Computed values

formula  space group  system  method  remark  result
orthorhombic GeS  Pnma  nanosheet, 2-layer slab  rev-vdW-DF2  -  cleavage energy E$_{cl}$ 0.50 J m-2
BeZn$_3$Te$_4$  P-4m2  substitutional chlorine impurity at the tellurium site (next to 2 Be and 2 Zn), 1-in-16 replacement  PET-OMAD-S (machine-learned potential)  -  energy of substitution 0.11 eV
In3Al2NP4  Cm  -  DFT (PBEsol)  -  compression modulus 84 GPa
CuSiO$_3$  Pmma  substitutional magnesium impurity at the silicon site, 25% Mg doping  optB86b-vdW  not the ground state  total magnetization of the cell 1.999 μ_B; maximum site-projected spin moment 0.294 μ_B
Pd2AgCu9Sn4  Pm  Ni substituting for Cu (site 3 of 9), 1 in 18  DFT (r2SCAN)  -  unit-cell edge length a 4.722 angstrom; unit-cell edge length b 4.392 angstrom; lattice constant c 11.36 angstrom; mean dopant–neighbour distance over the 12 closest atoms 2.731 angstrom; volume change per atom -0.571 %
MnAlSi  P4/nmm  (0 0 1) surface plane, t$_{film}$ = 11.4 Å  DFT (r2SCAN)  doubtful  vacuum work function 4.82 eV
GaAl$_2$As$_3$  P6$_3$mc  substitutional germanium impurity at the arsenic site (next to 4 Al), 1-in-24 replacement  WC  doubtful  total magnetization of the cell 0.470 μ_B; maximum site-projected spin moment 0.045 μ_B
Zr3TiN4  I4/mmm  neutral H interstitial, 32-atom cell, from the pure elements  PET-OMat-S (machine-learned potential)  -  energy of formation 1.53 eV
HfNb$_3$O$_6$  R-3  -  DD-RSH-CAM  -  calculated width of the largest electronic gap close to E$_F$ 2.422 eV; calculated ε(lowest unoccupied) − ε(highest occupied) 2.422 eV
ordered Cd$_{0.5}$Zn$_{0.5}$S  P-4m2  (1 0 0) surface plane, t$_{film}$ = 9.8 Å  DFT (r2SCAN)  -  surface energy γ 0.49 J m-2
HfZrIr$_6$B  F-43m  -  DFT (r2SCAN)  -  V/N 14.6 A^3/atom
UNi$_2$P$_2$  I4/mmm  (1 0 0) surface plane, t$_{film}$ = 3.7 Å  DFT (r2SCAN)  -  vacuum work function 4.70 eV